DFT results

At the r²SCAN level, In₂Ga₂BAs₅ in Cm, No. 8 (uniaxial strain ε = +2% along [100]) shows a volume of 23.1 Å³ per atom.
According to r²SCAN, Zr2SnSiO8 in Imm2 has a formation energy of -2.94 eV per atom.